Computed values

Calculations on potassium silver titanium fluoride (KAgTiF6) (#149) with DFT-r2SCAN (remark: without LO-TO splitting) yield a highest-frequency Γ mode without LO–TO splitting of 589 cm^-1.
Calculations on intermetallic V2Ru2Pt3Au (#69) with SevenNet-l3i5 (machine-learned potential) (remark: doubtful: the cell and its end members may not have kept one structure) yield a mixing energy relative to VRuPt2 and VRuAu2 in the P4/mmm structure of 0.808 meV/atom.
Calculations on sodium indate (#160) with MACE-MPA-0 (machine-learned potential) yield a ΔE_f of -1.73 eV per atom.
Calculations on Ta3MoGa2C2 (P3m1) with r2SCAN+SOC yield a mean atomic volume of 13.9 Å3/atom.
Calculations on Al3PAs2 (#119) ((001) biaxial strain, ε = +1%) with DFT-HSE06 yield a computed minimum direct energy gap of 2.555 eV.
With DFT (LDA), we obtain for InAl3P3Sb (Pmm2) (-3% biaxial strain in the (001) plane) a mean atomic volume of 22.4 Å3/atom.
Calculations on LiCuInAlTe4 (#82) with DFT-HSE06 yield a computed E_gap of 2.15 eV.
Calculations on HfMoS2Te2 (#187) with DFT-HSE06 (remark: doubtful: it includes the strain energy of another functional's geometry) yield a ΔE_f of -0.92 eV per atom.
With OFR2, we obtain for intermetallic TaWCoRu5 (#71) a mean atomic volume of 13.8 Å3/atom.
With DFT-r2SCAN, we obtain for strontium aluminum carbide (SrAl2C2) (#164) (remark: without LO-TO splitting) a highest-frequency Γ mode without LO–TO splitting of 581 cm^-1.
Calculations on magnesium titanium carbide (MgTi2C) (#160) with DFT-r2SCAN yield an ab-plane ρ × λ of 11.68 10⁻¹⁶ Ω m² and a ρ_0λ along c of 29.59 10⁻¹⁶ Ω m².
Calculations on intermetallic Ba2SrCa (#47) with DFT-r2SCAN yield a mean atomic volume of 56.3 Å3/atom.
With PET-OMat-S+D3(BJ) (machine-learned potential), we obtain for magnesium cadmium zinc telluride (MgCdZn3Te5) (#160) a G_VRH of 16.06 GPa, a Young's modulus (Voigt–Reuss–Hill average) of 42.85 GPa, a C11 of 67.59 GPa, a C12 of 30.76 GPa, a C13 of 27.77 GPa and a C33 of 79.11 GPa.
With DFT-r2SCAN, we obtain for intermetallic ZrVW2 (#123) (remark: without LO-TO splitting) a highest-frequency Γ mode without LO–TO splitting of 291 cm^-1.
Calculations on intermetallic NaIr2 (#227) (in the unit cell of NaPt2) with r2SCAN+SOC yield a DOS near E_F (about ±0.2 eV) of 1.064 states/eV per atom.
With DFT-PBEsol, we obtain for indium aluminum oxide (InAlO3) (#148) a mean atomic volume of 10.6 Å3/atom.
With HSEsol+SOC, we obtain for HfW3C2As2 (P3m1) (on the lattice of HfTa3C2As2) a DOS near E_F (about ±0.2 eV) of 0.394 states/eV per atom.
With DFT-PBEsol, we obtain for Na2TlPO4 (#121) a ΔE_f of -1.97 eV per atom.
With BEEF-vdW, we obtain for XA-type Fe2CoSi a mean atomic volume of 11.0 Å3/atom.
With DFT-r2SCAN, we obtain for RbNaCdO2 (C2/m) a mean atomic volume of 17.8 Å3/atom.
Calculations on magnesium indium gallium oxide (Mg2In3GaO8) (#166) with DFT-r2SCAN yield a computed E_gap of 2.67 eV.
With DFT-HSE06, we obtain for CdZn2SeTe2 (#3) (uniaxially strained by +2.4% along [010]) (remark: without LO-TO splitting) a highest-frequency Γ mode without LO–TO splitting of 197 cm^-1.
Calculations on intermetallic Ti4TaWAl6 (#12) with r2SCAN-L yield a mean atomic volume of 15.8 Å3/atom.
With DFT-r2SCAN, we obtain for vanadium(IV) oxide(R) (remark: doubtful) a min. optical phonon freq. at Γ (imag. as negative) of -293.2 cm^-1.
With DFT (LDA), we obtain for intermetallic CaMgPt2Al (#119) a mean atomic volume of 18.7 Å3/atom.
Calculations on ScTi5W2Zn4 (I4/mmm) with DFT-PBEsol yield a Voigt-Reuss-Hill Poisson ratio ν_VRH of 0.306, a polycrystalline P-wave velocity of 5.069 km s⁻¹, a polycrystalline shear wave velocity of 2.678 km s⁻¹ and a Debye temperature derived from elastic moduli of 355.8 K.
Calculations on intermetallic NbTa2Mo (#216) with DFT (LDA) yield a mean atomic volume of 16.7 Å3/atom.
Calculations on Tl2SnZn2Te4 (C2/m) (on the lattice of Cs2SnZn2Te4) with PBEsol+U yield a computed minimum direct energy gap of 0.783 eV.
With DFT-PBEsol, we obtain for barium molybdenum bismuth oxide (BaMoBiO6) (#149) (in the unit cell of BaMoSbO6) a DOS near E_F (about ±0.2 eV) of 0.329 states/eV per atom.
With DFT-PBEsol, we obtain for calcium strontium sulfide (CaSr3S4) (#123) ((100) biaxial strain, ε = +1.5%) (remark: without LO-TO splitting) a highest-frequency Γ mode without LO–TO splitting of 265 cm^-1.
Calculations on CaSiGeO5 (#15) with r2SCAN+rVV10 yield a mixing energy relative to CaGe2O5 and CaSi2O5 in the C2/c structure of -39.45 meV/atom.
Calculations on Na4AuHCl2 (P2/m) with DFT-r2SCAN yield a computed E_gap of 2.58 eV.